| Compound | Space group | System | lab value | Theory | Work function φ [eV] |
|---|---|---|---|---|---|
| Ti2Mn2GaC3 (10-12) | P63/mmc, #194 | - | - | r2SCAN | 4.09 |
| Fe8Al | R-3 | (11-26) surface | - | r2SCAN | 4.06 |
| LiGeTe2 (10-14) | R-3m, #166 | - | - | r²SCAN+rVV10 | 5.01 |
| Pd15P2 (21-31) | R-3, #148 | - | - | r2SCAN | 4.86 |
| YNb2O6 (101) | Pnma, #62 | - | - | r2SCAN | 2.81 |
| IrGe (010) | Pnma, #62 | - | - | r2SCAN | 4.82 |
| Ti2Al2C3O (01-12) | P-3m1, #164 | - | - | r2SCAN | 4.68 |
| Ti4As3 | I-43d | (110) surface | - | r2SCAN | 3.26 |
| Sb (031) | Imma, #74 | - | Sb (R-3m): work function = 4.47 eV | r²SCAN+D4 | 4.45 |
| Cr5Si3 (0001) | P63/mcm, #193 | - | - | PBEsol | 4.34 |
| NaBiSn2Te4 (110) | P4/mmm, #123 | - | - | r²SCAN+rVV10 | 4.34 |
| KNi6O12 (100) | I4/m, #87 | - | - | r2SCAN | 5.96 |
| Y3FeNi (001) | C2/m, #12 | - | - | r2SCAN | 3.18 |
| Cr2Al (10-11) | P-3m1, #164 | - | - | r²SCAN+rVV10 | 3.79 |
| L10 MnAl (100) | - | - | - | r2SCAN | 4.11 |
| PaOs3B (110) | Pm-3m, #221 | - | - | r2SCAN | 4.46 |
| ScAuGe (100) | F-43m, #216 | - | - | r2SCAN | 3.94 |
| MnGe (10-13) | P6/mmm, #191 | - | - | r2SCAN | 4.71 |
| MgCoNi | Imma | (001) surface | - | r2SCAN | 4.01 |
| ZrWC2 (10-14) | R-3m, #166 | - | - | r2SCAN | 3.40 |
| Ti2MoCo4Al | P4/mmm | (112) surface | - | r2SCAN | 4.43 |
| CrSe2 (0001) | P-3m1, #164 | - | - | r²SCAN+rVV10 | 6.10 |
| Ba2Sb (101) | I4/mmm, #139 | - | - | r²SCAN+rVV10 | 2.14 |
| Mn2C | Pnnm | (111) surface | - | r2SCAN | 4.31 |
| Mn2CuGa (102) | P4/mmm, #123 | - | - | r2SCAN | 4.31 |
| Y2ZrBi2Se (11-20) | P63/mmc, #194 | - | - | r2SCAN | 3.64 |
| YCoSi2 (001) | Immm, #71 | spin-unpolarized | - | r2SCAN | 3.40 |
| Zr3Co | Cmcm | (001) surface | - | r2SCAN | 2.99 |
| Zr2N2Te (10-10) | P63/mmc, #194 | - | - | r²SCAN+rVV10 | 4.50 |
| Ni2ZrTe3 (10-1) | P21/m, #11 | - | - | r²SCAN+rVV10 | 4.88 |
| Fe5Al4 (411) | I4/mmm, #139 | - | - | r2SCAN | 4.53 |
| SrTh2H6 (001) | P4/nmm, #129 | - | - | r2SCAN | 1.84 |